Computed values

H-free amorphous silicon oxycarbide (9% C) with one extra Sn atom, charge +1, mean over cells' lowest sites by r2SCAN meta-GGA (remark: the glass is a bond-switching model) → net atomic charge of Sn from Bader analysis 1.00 e, net magnetic moment (spin) 1 μ_B
beta-gallium oxide [C2/m, #12], C atom occupying an O lattice site next to a Sn atom occupying a Ga lattice site, charge +1, on the O site with 3 Ga at 1.84 to 1.94 Å and the Ga site with 6 O at 1.94 to 2.07 Å, atom: Sn with 5 O at 2.05 to 2.20 Å and 1 C at 2.09 Å, part of the defect by r2SCAN meta-GGA → net Bader charge on Sn in the ground state 2.32 e
molybdenum disilicide [I4/mmm, #139], cleavage through a sheet of Sn on Si sites in the (001) plane, C11b structure, 2.44 Sn per nm² or 1 per 4 primitive cells of the plane, neutral cell, cut between atomic planes 1.33 Å apart, with Si outermost on both sides, with Sn in the crystal before cleaving by r2SCAN meta-GGA → q_Bader(Sn) 0.25 e, shortest Sn-Mo interatomic distance 2.682 Å, elongation along the sheet normal 0.11 Å
clean Ge(100)-p(2×2) surface with asymmetric dimers, Sn atom (in C6H18N3Sn; bonded to 3 N) of reacted Sn(NMe2)4 (split into C6H18N3Sn (on Ge) and C2H6N (on Ge)), coverage 0.78 per nm² by r²SCAN on r²SCAN+rVV10 geometries (remark: other products may be lower) → net Bader charge of the tin atom in the ground state 1.19 e, Bader charge of Sn with the core hole (hole charge included) 1.50 e, number of electrons gained by the adsorbate on core-hole formation from Bader analysis, which overestimates the charge transfer 0.29